DFT results

## PaSc (P-6m2)
r2SCAN+rVV10, at 300 K with vibrations results
r2SCAN volume at room temperature including vibrational effects: 23.97 Å³ per atom